1. SrIn4Sn in P6/mmm: DFT (r2SCAN) 450 nm reflectance 78 %, 550 nm reflectance 82 %, 633 nm reflectance 82 %, 650 nm reflectance 82 %
2. metanatrolite (Na₂Al₂Si₃O₁₀) in C2: DFT (r2SCAN) convex hull distance ΔE_hull 45 meV/atom, cohesive energy E_c 5.99 eV atom⁻¹, mass density 2.69 g/cm3